{"compound": "orthorhombic Co6Ir", "space_group": "Cmcm, no. 63", "method": "DFT-PBEsol", "remark": "doubtful", "mean density of states in a window of roughly ±0.4 eV centred on EF [states/eV per atom]": 1.324}
{"compound": "trigonal CGeSi2", "space_group": "P3m1, no. 156", "system": "P = 4 GPa", "method": "DFT-PBEsol", "mean density of states in a window of roughly ±0.4 eV centred on EF [states/eV per atom]": 0.283}
{"compound": "orthorhombic Co2NiRuSi8", "space_group": "Cmmm, no. 65", "system": "-2% equibiaxial strain in (001)", "method": "DFT-PBE", "mean density of states in a window of roughly ±0.4 eV centred on EF [states/eV per atom]": 0.319}
{"compound": "Ge2Si5C5", "space_group": "Cm", "system": "at 3 GPa", "method": "GFN1-xTB (tight binding)", "mean density of states in a window of roughly ±0.4 eV centred on EF [states/eV per atom]": 0.153}